First-principles data

PET-MAD-S 1.6 (machine-learned potential) predicts that In2Al4P5Sb (P3m1) (biaxially strained by +1% in the (10-10) plane) has an energy difference ΔE with respect to the unstrained lattice of 2.036 meV/atom and a mean biaxial stress (tension positive) of 1.346 GPa.
r²SCAN+D3(BJ) gives ordered PtS1.6Se0.4 (P-3m1) (+1% uniaxial deformation along [1-100]) an energy difference ΔE with respect to the unstrained lattice of 0.945 meV/atom and a uniaxial tensile stress (negative in compression) of 1.579 GPa.
SevenNet-0 (machine-learned potential) predicts that Fe6GaGe (P4/mmm) (+3% (001) biaxial strain, out-of-plane dimension fixed) has an energy difference ΔE with respect to the unstrained lattice of 24.80 meV/atom and a mean biaxial stress (tension positive) of 10.28 GPa.
PET-MAD-S 1.6 (machine-learned potential) predicts that scheelite-type lutetium orthovanadate (+3% uniaxial deformation along [110]) has an energy difference ΔE with respect to the unstrained lattice of 5.234 meV/atom and a uniaxial tensile stress (negative in compression) of 4.902 GPa.
DFT-r2SCAN gives vysotskite (palladium sulfide) (+2.4% uniaxial deformation along [100]) an energy difference ΔE with respect to the unstrained lattice of 3.326 meV/atom and a uniaxial tensile stress (negative in compression) of 2.619 GPa.
CHGNet 0.3.0 (machine-learned potential) predicts that AgCO3 (R-3c) (+3% biaxial strain in the (0001) plane, other dimensions held) has an energy difference ΔE with respect to the unstrained lattice of 8.746 meV/atom and a mean biaxial stress (tension positive) of 3.677 GPa.
SevenNet-l3i5 (machine-learned potential) predicts that RuGa2 (Fddd) (biaxially strained by -0.5% in the (001) plane) has an energy difference ΔE with respect to the unstrained lattice of 0.563 meV/atom and a mean biaxial stress (tension positive) of -1.236 GPa.
PET-OMat-S+D3(BJ) (machine-learned potential) gives Al3GaBP5 (Cm) (+2% uniaxial deformation along [001]) an energy difference ΔE with respect to the unstrained lattice of 2.603 meV/atom and a uniaxial tensile stress (negative in compression) of 2.296 GPa.